{"compound": "aluminum vanadium sulfide Al₂VS₄", "space_group": "P3̄m1", "method": "r2SCAN+rVV10", "E_f [eV per atom]": -1.27}
{"compound": "silver indium gallium telluride Ag₂InGaTe₄", "space_group": "I4̄", "method": "r2SCAN", "E_f [eV per atom]": -0.36}
{"compound": "hexagonal beryllium nitride", "method": "r2SCAN", "E_f [eV per atom]": -1.19, "measured": "formation enthalpy = -136.5 kcal/mol, or -1.184 eV/atom (β, hexagonal, 298 K)"}
{"compound": "Cl1 Fe1 Li1 Mo1 O4", "space_group": "P2₁/m", "method": "r2SCAN+U", "E_f [eV per atom]": -1.91}
{"compound": "pyrochlore lutetium titanate", "method": "r2SCAN", "E_f [eV per atom]": -3.60}
{"compound": "ordered Hf₀.₂₅Ti₀.₇₅C", "space_group": "Pm3̄m", "method": "r2SCAN", "E_f [eV per atom]": -0.95}
{"compound": "MnPtF6", "space_group": "R-3", "method": "r2SCAN+U", "E_f [eV per atom]": -2.13}
{"compound": "hexagonal cobalt monoxide", "method": "r2SCAN+U", "E_f [eV per atom]": -1.23, "measured": "CoO (Fm-3m): formation enthalpy = -55.2 kcal/mol (298 K)"}
{"compound": "Al2 Ca1 S2 Se2", "space_group": "Ama2", "method": "r2SCAN", "E_f [eV per atom]": -1.51}
{"compound": "lanthanum ruthenium silicide La₃RuSi₃", "space_group": "C2/m", "method": "r2SCAN", "E_f [eV per atom]": -0.79}
{"compound": "Bi2S6O21", "space_group": "P-1", "method": "r2SCAN+rVV10", "E_f [eV per atom]": -1.41}
{"compound": "yttrium indium nitride Y₃InN₂", "space_group": "P6₃/mmc", "method": "r2SCAN", "E_f [eV per atom]": -1.47}